DFT results

Crystal  Space group  Case  Functional  Remark  Result  lab value
Y3CoO  P4/mbm  -  PBEsol+DMFT  -  largest long-lived d-shell local moment in the paramagnetic state 0.303 Bohr magnetons; instantaneous d-shell moment (maximum over sites) 1.507 Bohr magnetons; quasiparticle mass renormalization 1.230  -
ordered Ga0.5Sc0.5N  P-3m1  -  rev-vdW-DF2  -  volume 12 Å3/atom  -
Cs2MgMnAg2S4  C222  -  DFT-r2SCAN  -  threshold energy for strong absorption (10 per micrometer) 3.335 eV; reflectivity at 589 nm 16.20 %; n at 589 nm 2.347; extinction coefficient at 589 nm 0.000; n at 193 nm 1.783; extinction coefficient at 193 nm 1.344  -
Ag8Au  I4/mmm  -  DFT-PBEsol  -  D(E) averaged from about 0.2 eV below to about 0.2 eV above EF 0.268 states/eV per atom  -
MnAgS2  R3m  on the lattice of AgMnSe2  DFT-PBEsol  -  average distance from each atom to its closest neighbor 2.500 Å; mean distance between the S site and its first-shell neighbors 2.588 Å  -
AlZnCuSe3  Cm  -  DFT-r2SCAN  -  volume 22 Å3/atom  -
InTbS2  R-3m  -  MACE-MPA-0 (machine-learned potential)  -  bulk modulus B0 35 GPa  -
rock-salt ZrN  -  -  AM05  -  D(E) averaged from about 0.2 eV below to about 0.2 eV above EF 0.333 states/eV per atom; ⟨vF⟩ 10.20 10⁵ m/s  -
Ni3Pd2CuSn2  Pm  on the lattice of Ni3Au2CuSn2  OFR2  -  D(E) averaged from about 0.2 eV below to about 0.2 eV above EF 0.613 states/eV per atom  -
VTiHf4  Amm2  -  PET-OMat-S (machine-learned potential)  without LO-TO splitting  highest-frequency Γ mode without LO–TO splitting 193 cm⁻¹  -
Al2Ti  Cmmm  at 3 GPa  DFT-HSE06  -  computed band-gap energy 0.0 eV  -
perovskite-type Mn4C  -  +2.4% uniaxial strain along [001]  DFT-r2SCAN  -  magnetic moment per atom 2.5 μB/atom  -
In4AlNSb4  R3m  -  PET-OMAD-S (machine-learned potential)  -  elastic stiffness c44 17.05 GPa; Poisson's ratio (Hill) 0.387; longitudinal wave velocity of the polycrystalline aggregate 3.345 km s⁻¹; transverse elastic wave velocity in the polycrystal 1.434 km s⁻¹; elastic Debye temperature θD 156.8 K  -
Sc4SiGeS2  Cmmm  -  DFT-r2SCAN  -  D(E) averaged from about 0.2 eV below to about 0.2 eV above EF 0.198 states/eV per atom  -
Ga3Rh2Fe  P4/mmm  -  DFT (LDA)  -  volume 13 Å3/atom  -
PdCu2F5  C2/m  on the lattice of PdAg2F5  vdW-DF-cx  -  computed band-gap energy 0.0 eV  -
Ga6Co5V  Immm  +1% biaxial strain in the (010) plane  DFT-PBEsol  -  cell length a 4.074 Å; b lattice parameter 5.771 Å; c-axis lattice parameter 12.23 Å; density ρ 8.824 g/cm³; average distance from each atom to its closest neighbor 2.465 Å; distance from vanadium to the closest atom in its first coordination shell 2.544 Å  -
PdAg2Se2  Cmc2_1  -  OFR2  -  volume 20 Å3/atom  -
SnZr2SSe5  Cm  +1.6% biaxial strain in the (001) plane, other dimensions held  r2SCANh  -  computed band-gap energy 0.6 eV  -
MoPtAu  Cmmm  -  DFT-HSE06  -  formation energy 0.0 eV atom⁻¹  -
6H-SiC  -  +0.75% shear strain between [1-100] and [11-20]  B3PW91  -  threshold energy for strong absorption (10 per micrometer) 5.890 eV; reflectivity at 589 nm 18.26 %; n at 589 nm 2.492; extinction coefficient at 589 nm 0.000; n at 193 nm 3.500; extinction coefficient at 193 nm 0.284  unstrained SiC (6H, P63mc): refractive index 2.7
AuAsS  Pca2_1  +1.5% biaxial strain in the (001) plane  rev-vdW-DF2  -  strain energy Es 3.068 meV per atom; ⟨σ∥⟩ (tension positive) 1.518 GPa  -
MnCoNi14  Amm2  -1.2% uniaxial strain along [010]  DFT-r2SCAN  -  computed band-gap energy 0.0 eV  -
Ga5Mn2Hf  I4/mmm  no spin  BEEF-vdW  -  D(E) averaged from about 0.4 eV below to about 0.4 eV above EF 1.107 states/eV per atom  -